DFT results

Task: estimate the r2SCAN+rVV10 result for Si(OEt)4 adsorbed on Si(100)-(2×1), with one F on each dimer atom (0.85 intact molecules per nm²) (remark: at best metastable, as a reacted form is lower in r2SCAN+rVV10).
Answer: net Bader charge on the adsorbate 0.05 e and vacuum level shift on adsorption -0.89 eV